{"formula": "fluorinated m-HfO2(-111) (18.3 F nm⁻²) after 4.6 nm⁻² O → 2 F exchanges", "case": "one impact of a neutral 50 eV Ar atom, incident normal to the surface, aimed at a point 0.1 Å from the highest Hf atom, on a line 1.35 Å from F 1.2 Å above the top and 1.67 Å from F 1.0 Å above the top, slab at 0 K, at the time of maximum force acting on the projectile", "xc": "r²SCAN", "remark": "not checked against measurements; one trajectory, not a mean", "system potential energy measured from that of the unperturbed target and the free projectile [eV]": 34.00}
{"formula": "gaseous AlH2(PH3)", "case": "name: dihydrido(phosphine)aluminium", "xc": "binary-encounter-Bethe (BEB) theory on Hartree-Fock orbitals with an ωB97M-V threshold", "remark": "this method missed its lab check", "maximum total ionisation cross section by electron impact [Å²]": 9.52}
{"formula": "near-interface As vacancy at Al2O3 on cation-terminated In0.5Ga0.5As(001)", "case": "at 2.0 Å into In0.5Ga0.5As off interface 1, the cation-terminated In0.5Ga0.5As (001) upper face bordering Al2O3, with bonds to 2 Ga and 2 In", "xc": "HSE", "remark": "one site in one model", "net spin moment, q = 0 [Bohr magnetons]": 1, "closest Ga···In approach across the vacancy at charge state 0 [Å]": 2.83, "largest atomic Hirshfeld spin population, on In, charge state 0 [Bohr magnetons]": 0.31}
{"formula": "zinc-blende SiGe", "sg": "F-43m", "case": "Ag on Si's site, an ordered alloy, charge -1, spin 1, about C3v symmetry, nucleus: Si with 4 Ge at 2.37 to 2.41 Å, 3.9 Å from the atom with the most spin, mean of 3 alike", "xc": "HSE", "remark": "the ground state is unsure; the isotropic part lacks core polarization", "²⁹Si isotropic hyperfine coupling constant [MHz]": -5.04, "anisotropic HF interaction constant b for ²⁹Si (defined by A∥ = a + 2b) [MHz]": -1.06}
{"formula": "reaction Ir(hfac)(CO)2(g) + 8 O3(g) + 5/2 H2(g) → Ir(s) + 5 CO2(g) + 2 CO(g) + 8 O2(g) + 6 HF(g)", "case": "hfac: hexafluoroacetylacetonate", "xc": "optB88-vdW//rev-vdW-DF2", "remark": "this method missed its lab check, putting depositions too far uphill", "ZPE-uncorrected reaction energy (electronic energies only) [eV]": -28.98, "Gibbs reaction energy at 200 °C, all gases at 1 bar each [eV]": -35.60, "Gibbs reaction energy at 300 °C, all gases at 1 bar each [eV]": -37.02, "Gibbs reaction energy at 400 °C, all gases at 1 bar each [eV]": -38.42}
{"formula": "bare, unpassivated (0001) surface of the α polymorph of Al2O3", "case": "Cl atom (bonded to Nb; Cl-Nb 2.37 Å) of intact adsorbed NbCl5, coverage 0.73 × 10¹⁴ cm⁻²", "xc": "PBEsol ΔSCF on r2SCAN+rVV10 geometries", "remark": "not checked against measurements; at best metastable, as a reacted form is lower; less sure, as electrons probably drifted into a level that the hole pulls down", "ΔBE Cl 2p3/2 vs. gaseous NbCl5 reference averaged over 5 Cl atoms bonded to Nb [eV]": -2.44}
{"formula": "rhombohedral bismuth(III) selenide", "case": "titanium substitutional on bismuth, chemical potentials referenced to the elemental phases", "xc": "HSE", "remark": "a hybrid suits this metal reservoir poorly; not checked against measurements", "formation energy for E_F in the middle of the band gap [eV]": -2.35, "q minimizing the formation energy E_f(q) at E_F = E_g/2 above the VBM [e]": 1, "defect formation energy at the valence band maximum (q = +1) [eV]": -2.77, "defect formation energy at the valence band maximum (q = 0) [eV]": -2.23}
{"formula": "CH3OH(ads) → CH2OH(ads) + H(ads) on acetylacetonate-covered Rh(111) (1.9 ligands/nm²)", "case": "1.57 nm² cell, acac: acetylacetonate", "xc": "r2SCAN+rVV10//rev-vdW-DF2", "remark": "the same calculation in rev-vdW-DF2 missed its lab check on clean surfaces' barriers; the barrier may be too high, as the path starts above the reactants' lowest state; any barrier to entering the layer is left out; the slab's lower magnetic state isn't used", "energy of the activated complex relative to the reactant in the gas phase [eV]": -0.30}
{"formula": "ZnSnO3 (amorphous)", "case": "reaction Sn-O + H2 → Sn-H + H-O of one molecule with one Sn-O bond, reaction at Sn in 6-fold O coordination, cleaving a representative 2.09 Å bond to O that is linked to 2 Sn and 1 Zn at 98° and 108° to the cleaved bond", "xc": "rev-vdW-DF2 on r2SCAN+rVV10 geometries", "remark": "the same calculation in r2SCAN+rVV10 missed its lab check on reaction energies; a learned potential made the glass; other bonds change too; the search is unsure in glasses with a metal; reducing the cations instead may be far more favourable", "E(product) − E(empty glass) − E(free molecule) [eV]": 1.63}
{"formula": "amorphous In-Zn mixed oxide with a molar In-to-Zn ratio of 1:1", "case": "O atom (bonded to 3 In and 1 Zn; 2.14 Å from the defect) at an O vacancy (charge +2; the missing O was bonded to 3 In and 1 Zn; nearest metals In at 2.0 Å, Zn at 2.2 Å, In at 2.4 Å, In at 2.5 Å and In at 3.5 Å)", "xc": "LAK on r2SCAN geometries", "remark": "such values missed their lab check; a learned potential made the glass", "¹⁷O quadrupole coupling constant (C_Q) [MHz]": -3.06}
{"formula": "indium gallium zinc oxide (ZnInGaO4)", "sg": "R3m, #160", "case": "sodium substitutional on zinc, ordered model, q = -1, n_def = 1×10²⁰ cm⁻³, without phonon-carrier scattering", "xc": "r2SCAN + T-matrix and Boltzmann transport", "remark": "this method missed its lab check on dopants that give free carriers; the defect's scattering is probably a little low; the change in the bonds probably reaches beyond the atoms calculated; the real, disordered material conducts heat much less well", "mean phonon-defect scattering rate τ⁻¹ at 0.5 THz from the force-constant perturbation V_K alone [ns⁻¹]": 0.014, "mean phonon-defect scattering rate τ⁻¹ at 1 THz from the force-constant perturbation V_K alone [ns⁻¹]": 0.24, "mean phonon-defect scattering rate τ⁻¹ at 1.5 THz from the force-constant perturbation V_K alone [ns⁻¹]": 2.1}
{"formula": "Si3H8* → SiH3SiH2SiH2* + H* on Si-terminated RhSi(011) (MnP type, b < a < c) with 8.8 Cl nm⁻² preadsorbed", "case": "in-plane cell area 1.58 nm²", "xc": "rev-vdW-DF2", "remark": "this method missed its lab check on clean surfaces' barriers; the barrier may be too low, as DFT didn't follow the whole path; the clean surface was searched harder than the layer", "coverage-induced shift of the transition-state energy from its clean-surface value, both relative to the gas phase [eV]": 0.45}
{"formula": "near-interface V_O, amorphous Al2O3 on 1L WSe2", "case": "2.1 Å into the amorphous Al2O3 from interface 1, total charge +1, reaction: H in the O vacancy → the vacancy + H on a nearby anion", "xc": "HSE06+D3(BJ)", "remark": "one path at one site in one model; may include a change elsewhere in the stack; the reactants have a lower arrangement; not checked against measurements", "E_a,fwd [eV]": 2.30, "energy of reaction (final minus initial state) [eV]": 2.24}
{"formula": "ligand substitution in aqueous medium ([Pt(OH)4(H2O)2] + H⁺ + HSO4⁻ ⇄ [Pt(SO4)(OH)2(H2O)3] + H2O)", "case": "ligand, in any protonation state: sulfate", "xc": "ωB97M-V/C-PCM//B3LYP-D4 with no outer waters and a literature proton hydration energy", "remark": "not checked against measurements, and ωB97M-V/SMD's mean absolute error on binding constants is 9.3 log units", "logarithm of the equilibrium constant (log_10 K) at 25 °C": 4.3}
{"formula": "nickel monoaluminide (NiAl)", "sg": "Pm-3m, #221", "case": "randomly located carbon interstitial defects (C_i), 6.1 defects per 100 lattice sites, starting position selected by DFT screening", "xc": "LDA on PBEsol geometries", "remark": "the interstitials may not be on their most stable site; many interstitials left their starting site; a cell changed shape, which a film might not allow; not fully relaxed", "change in energy per interstitial if begun instead on the site that a learned potential chose [eV]": 0.03}
{"formula": "gas-phase dissociative electron attachment e⁻ + AlMe2(hmds) → AlMe(hmds)⁻ + CH3", "case": "hmds: bis(trimethylsilyl)amido", "xc": "ωB97M-V//ωB97X-D3(BJ)", "remark": "not checked against measurements", "thermochemical onset at 0 K [eV]": 2.46}
{"formula": "Mg_4 cluster adsorbed on Ru(0001)", "case": "before reaction with the surface", "xc": "RPBE", "remark": "the same calculation in r2SCAN+rVV10 missed its lab check", "heaped or upright form energy, taken relative to the flat-lying form [eV]": 1.27}
{"formula": "hafnium orthosilicate (HfSiO4)", "sg": "I4_1/amd, #141", "case": "beryllium substitutional on silicon", "xc": "DD-RSH-CAM", "emission linewidth at 300 K for electron capture by the -1 charge state [eV]": 0.84}
{"formula": "V_O in amorphous In-Ga-O (In:Ga = 1:2 at. ratio)", "xc": "HISS", "remark": "a learned potential made the glass; not checked against measurements", "spread (σ) between samples of the long-range migration energy barrier from the most stable site, charge +2 [eV]": 0.34}
{"formula": "amorphous In-Ga-Zn-O (In:Ga:Zn = 5:1:6)", "case": "In atom (bonded to 6 O; 2.55 Å from the defect) at interstitial H (charge +1; as a hydroxyl; nearest metals Zn at 2.4 Å, In at 2.5 Å, In at 2.6 Å, In at 2.7 Å and In at 3.0 Å)", "xc": "LAK on r2SCAN geometries", "remark": "such values missed their lab check, which had only other elements; a learned potential made the glass; the structure isn't a minimum in HSE06; the sign means little, as η is near 1", "¹¹⁵In quadrupolar coupling constant C_Q [MHz]": -114}
{"formula": "amorphous In-Ga-Zn-O (In:Ga:Zn = 10:1:1)", "case": "O atom (bonded to 2 In and 1 Zn; 3.77 Å from the defect) at an O vacancy holding two H (charge +2; as one H on metal and a hydroxyl; the missing O was bonded to 2 In and 1 Ga; nearest metals Ga at 1.8 Å, In at 2.0 Å, In at 2.3 Å, In at 3.2 Å and In at 3.5 Å)", "xc": "LAK on r2SCAN geometries", "remark": "such values missed their lab check; a learned potential made the glass", "¹⁷O quadrupole coupling constant (C_Q) [MHz]": 3.69}
{"formula": "hydroxylated (101) face of α-cristobalite SiO2 with 4.9 OH nm⁻² present as single silanols", "case": "band of the O-H stretch of hydrogen-bonded OH bonded to Si (one mode per cell) at the reacting site before the step O-MoOCl3* + H2O → O-MoOCl2(OH)* + HCl (earlier: MoOCl4 binds at O-H and loses Cl as HCl), in-plane cell area of 1.6 nm²", "xc": "GGA-PBEsol", "remark": "not checked against measurements; rough, from few k-points", "IR band intensity per simulation cell (sum over both field directions parallel to the surface) [km/mol]": 920}
{"formula": "otherwise H-passivated (110) surface of Si", "case": "loss peak (mostly the Si-H stretch of SiH bonded to three Si) in the infrared difference spectrum (after less before, reacting groups only, field normal to the surface, 20 cm-1 line width) of the step SiH3* → SiH* + H2(g) (at two bonded surface atoms (Ge-SiH3 and Ge-H)), in-plane cell area of 1.3 nm²", "xc": "r2SCAN+rVV10", "remark": "not checked against measurements; the product may have lower forms", "loss of infrared intensity per cell, expressed as that of a single line of equal height [km/mol]": 8.3}
{"formula": "3C-SiC", "sg": "F-43m", "case": "Ir on Si's site, 3C polytype, charge 0, spin 1/2, about Cs symmetry, nucleus: Ir with 4 C at 1.99 to 2.00 Å, part of the defect and with the most spin", "xc": "DD-PBE0 on HSE06 geometries", "remark": "probably depends on the cell's size", "spin density integrated over the atom's Voronoi cell [electrons]": 0.209}
{"formula": "gaseous IrH(OH)Cl3", "xc": "PW6B95-D3(BJ)//ωB97X-D3(BJ)", "remark": "strong spin-orbit coupling is left out", "singlet–triplet gap (E_S − E_T) [kJ/mol]": 24.5}
{"formula": "rhombohedral BaTiO3", "sg": "R3m", "case": "Nb on Ti's site", "xc": "r²SCAN", "net atomic charge of Nb from Bader analysis, defect charge state +1 [e]": 2.82}
{"formula": "cubic Y2O3", "sg": "Ia-3", "case": "Ca on Y's site next to interstitial H, charge 0, C1 symmetry", "xc": "HSE06 at r2SCAN's lattice", "length of the defect's H-O bond [Å]": 0.977, "H···O distance from the defect H atom to the nearest acceptor it points toward [Å]": 1.994}
{"formula": "titanium disilicide (TiSi2)", "sg": "Cmcm, #63", "case": "argon in an interstitial position, another low-energy configuration, substitutional Ar on the Si sublattice with the ejected Si left off-lattice, Ar with 2 Ti and 7 Si neighbors and 0.69 Å from the closest Si site of the perfect crystal", "xc": "RPBE on rescaled r2SCAN geometries", "remark": "not checked against measurements; the lowest interstitial has a host atom off its site, which may take a high barrier to reach; the small cell strains the interstitial, raising its energy", "E − E_ref (no ZPE, ref. = most stable site in r2SCAN, with Ar adjacent to 2 Ti + 7 Si and host Si moved off-lattice) [eV]": 0.07}
{"formula": "amorphous SrTiO3", "case": "reaction Sr-O + HCl → Sr-Cl + H-O of one molecule with one Sr-O bond, at one 2.66 Å bond picked for a low transition state, with the attacked Sr bonded to 7 O, and the leaving O to 1 Ti and 3 Sr at angles of 81°, 107° and 136° to the bond", "xc": "r2SCAN on r2SCAN+rVV10 geometries", "remark": "the same calculation in r2SCAN+rVV10 missed its lab check on reaction energies; a learned potential made the glass; other bonds change too; the search is unsure in glasses with a metal; the molecule falls apart with no barrier", "E(product) − E(empty glass) − E(free molecule) [eV]": -1.63}
{"formula": "N_O point defect close to the interface of amorphous Al2O3 on amorphous InGaZnO4", "case": "at a depth of 6.6 Å in amorphous InGaZnO4 from interface 2, with 2 Ga, 1 In and 1 Zn nearest neighbors", "xc": "TASK", "remark": "one site in one model; a metastable level in HSE06; includes a wider rearrangement of the stack; not converged with the cell's size; an unsure charge correction; the same calculation in HSE06 missed its lab check", "defect level (+5/+4) above E_V of a-InGaZnO4 [eV]": 1.26, "defect level (+4/+3) above E_V of a-InGaZnO4 [eV]": 1.43}
{"formula": "HfO2/GaAs(110)", "case": "Ga atom (bonded to 1 O at 2.04 Å and 3 As at 2.42 to 2.49 Å; 2.4 Å from the defect's centre; 1.1 Å into the GaAs from the interface) at an As dangling bond (backed by three Ga) (charge -1; 0.7 Å into the GaAs from the interface) in a stack", "xc": "PBEsol ΔSCF on HSE06 geometries", "remark": "atoms' shifts narrowly missed their lab check; one small model of the interface", "Ga 2p chemical shift relative to the same atom in the absence of the defect [eV]": -0.47, "contribution of initial-state effects to the gallium 2p XPS shift compared with the same atom without the defect [eV]": -0.45, "screening part of the defect-induced Ga 2p core-level shift (same atom, with vs. without the defect) [eV]": -0.02}
{"formula": "tetragonal P42/nmc HfO2 with Si and Ti substituting 6.25% and 6.25% of the cations, respectively", "case": "zero external stress, random alloy modelled by one Hf28Si2Ti2O64 SQS", "xc": "GGA-PBEsol", "remark": "not checked against measurements; the tetragonal cell is distorted, and is tetragonal only on average", "smallest pseudocubic lattice constant [Å]": 5.004, "intermediate-length cell edge in the pseudocubic setting [Å]": 5.015, "longest cell edge in the pseudocubic setting [Å]": 5.218}